Simulation summary

G0W0@ωB97X-D3(BJ)//ωB97X-D3(BJ) gives gaseous Ti(NH2)3(NMe2) (name: triamido(dimethylamido)titanium) (remark: not checked against measurements) an electron binding energy of occupied level 1, numbered downward from the highest with degenerate levels taken together of 8.4 eV, an electron binding energy of occupied level 2, numbered downward from the highest with degenerate levels taken together of 8.9 eV, an electron binding energy of occupied level 3, numbered downward from the highest with degenerate levels taken together of 9.7 eV, an electron binding energy of occupied level 4, numbered downward from the highest with degenerate levels taken together of 11.2 eV, an electron binding energy of occupied level 5, numbered downward from the highest with degenerate levels taken together of 12.2 eV and an electron binding energy of occupied level 6, numbered downward from the highest with degenerate levels taken together of 12.9 eV. r2SCAN + defect scattering theory predicts that interstitial N next to a vacancy of Ti in TiSi (space group Pnma) (remark: not checked against measurements; only the initial slope, as a whole at.% may add far less) has a direction-averaged residual resistivity per atomic percent in the dilute limit of 120 μΩ cm per at.%, an a-axis residual resistivity per atomic percent in the dilute limit of 120 μΩ cm per at.%, a dρ_0,b/dc (c → 0) of 113 μΩ cm per at.% and a specific residual resistivity along the c axis (dilute limit) of 127 μΩ cm per at.%.